Simulation summary

formula	symmetry	method	remark	largest atomic moment [μB]	magnetisation [T]	size of the spin polarisation at Fermi level [%]	lead of parallel spins over the best other order [meV per magnetic atom]
B6 Ba2 Br1 Co6 Gd2	P4/nmm, tetragonal	r²SCAN	the magnetic order is undecided	7.05	0.00	0.00	-9